Simulation summary

* alpha-cristobalite SiO2 (space group P41212), +3% shear strain between [001] and [110]: PBEsol average electron effective mass 0.54 m₀; vs observed: SiO2 (amorphous): electron mass = 0.5 m_e (film, tunnelling effective mass, thermally grown thin oxide, Fowler-Nordheim tunnelling)
* cubic SrTiIrGa (space group F-43m): HLE16 (remark: doubtful) average electron effective mass 0.34 m₀
* trigonal Al<sub>6</sub>Te<sub>2</sub>Se<sub>3</sub>S (space group P3m1), +2% biaxial strain in the (0001) plane: HSEsol average electron effective mass 0.43 m₀
* rhombohedral Mg<sub>2</sub>AsBiO<sub>6</sub> (space group R3): LDA average electron effective mass 0.74 m₀
* BaHfP2O8 (space group P-3m1): AM05 average electron effective mass 0.67 m₀
* monoclinic Zr<sub>4</sub>Pt<sub>4</sub>SnGeSi<sub>2</sub> (space group Pm): r²SCAN (remark: doubtful) average electron effective mass 1.07 m₀
* trigonal Ga<sub>3</sub>AlPAs<sub>3</sub> (space group P3m1): PBEsol average electron effective mass 0.13 m₀
* monoclinic C<sub>2</sub>H<sub>9</sub>N<sub>4</sub>O<sub>4</sub>Bi (space group Cc): rVV10 average electron effective mass 2.18 m₀
* trigonal Ge<sub>3</sub>Cl<sub>2</sub>Br<sub>4</sub> (space group P-3m1): rev-vdW-DF2 average electron effective mass 0.42 m₀
* orthorhombic KNbO<sub>3</sub> (space group Amm2), +4.5% shear strain between [001] and [100]: PBEsol (remark: doubtful: the cells may differ in a second way, such as a distortion that only some of them made, so their differences needn't come from the stated change) average electron effective mass 0.54 m₀
* trigonal Yb<sub>2</sub>O<sub>2</sub>S (space group P-3m1), at 3 GPa: LAK average electron effective mass 0.68 m₀
* cubic Li<sub>2</sub>PtF<sub>6</sub> (space group Fm-3m): LDA average electron effective mass 1.15 m₀
* rhombohedral KLiNb<sub>2</sub>S<sub>6</sub> (space group R3), +3% biaxial strain in the (10-10) plane: PBEsol (remark: doubtful) average electron effective mass 1.11 m₀
* Pb3SSeTe (space group Imm2): r²SCAN (remark: doubtful) average electron effective mass 0.16 m₀
* hexagonal SrPtO<sub>3</sub> (space group P6<sub>3</sub>/mmc): WC average electron effective mass 0.86 m₀
* triclinic CuFeBr<sub>2</sub>I<sub>2</sub> (space group P1), -1% biaxial strain in the (001) plane: PBEsol average electron effective mass 3.88 m₀
* Bi2Sb2Te3S3 (space group Pm): r2SCAN+D3(BJ) (remark: doubtful: the gap is so narrow that the bands may be inverted) average electron effective mass 0.16 m₀
* triclinic C<sub>4</sub>H<sub>5</sub>Br<sub>3</sub>O<sub>3</sub> (space group P-1), at 6 GPa: HSE06+D3 average electron effective mass 1.15 m₀
* C13H11Br2N2Sb (space group Cm), +1.6% biaxial strain in the (001) plane, other dimensions held: r²SCAN (remark: doubtful) average electron effective mass 3.83 m₀
* triclinic C<sub>8</sub>H<sub>7</sub>BrS<sub>2</sub> (space group P-1): r2SCAN+D3(BJ) average electron effective mass 2.84 m₀
* tetragonal K<sub>2</sub>CdSiTe<sub>4</sub> (space group I-42m): LDA average electron effective mass 0.36 m₀
* tetragonal Ba<sub>2</sub>La<sub>2</sub>O<sub>5</sub> (space group P4/mmm), on the lattice of Ba2Y2O5: r²SCAN average electron effective mass 0.68 m₀
* monoclinic C<sub>10</sub>H<sub>8</sub>N<sub>2</sub> (space group P2<sub>1</sub>/c), at 1.5 GPa: rVV10 average electron effective mass 3.88 m₀
* tetragonal YbFCl (space group P4/nmm), at 12 GPa: WC (remark: doubtful: the gap is so narrow that the bands may be inverted) average electron effective mass 1.11 m₀
* monoclinic H<sub>6</sub>InGaN<sub>2</sub>F<sub>6</sub> (space group Cm), -2% biaxial strain in the (001) plane: r²SCAN average electron effective mass 0.55 m₀
* triclinic C<sub>4</sub>H<sub>4</sub>O<sub>2</sub> (space group P-1): LDA (remark: doubtful) average electron effective mass 3.81 m₀
* NaAg2AlF6 (space group Fm-3m): PBEsol+D3(BJ) average electron effective mass 0.46 m₀
* orthorhombic F (space group Cmce): MGGAC average electron effective mass 2.92 m₀
* monoclinic CsHS (space group P2<sub>1</sub>/m), on the lattice of CsHSe: r²SCAN average electron effective mass 0.41 m₀
* Hf₂SrBaO₆ (space group R3m), lattice fixed to that of BaSrTi₂O₆: HISS average electron effective mass 0.41 m₀
* Ge<sub>2</sub>S<sub>3</sub>Se, two-dimensional crystal, on the lattice of Sn2S3Se: r2SCAN-L (remark: doubtful) average electron effective mass 0.39 m₀
* monoclinic C<sub>10</sub>H<sub>8</sub>BrN<sub>3</sub>O<sub>2</sub> (space group P2<sub>1</sub>/m), -1% biaxial strain in the (001) plane: r2SCAN+D3(BJ) (remark: doubtful) average electron effective mass 8.08 m₀